First-principles data

According to r²SCAN+D3(BJ), a sheet of Mg2SnBr6 (space group C2/m) (2 layers) has a calculated band gap of 3.06 eV.